r²SCAN run on Lu2Be3Si3C6 in P31m finished: calculated direct band gap = 1.13 eV
r²SCAN run on orthorhombic barium tetratitanate in Pmmn finished: weight gain in the first step of silicon uptake = 4.2 %
PBE run on Nb6RhSn in Pm-3 finished: formation energy from the elements = -0.18 eV per atom
r²SCAN run on tetragonal Ca1 Cd1 Pt2 in I4/mmm finished: calculated density = 12.21 g/cm³, energy relative to competing phases = 155 meV/atom, cohesion energy = 4.28 eV per atom, N(EF) = 0.25 per eV per atom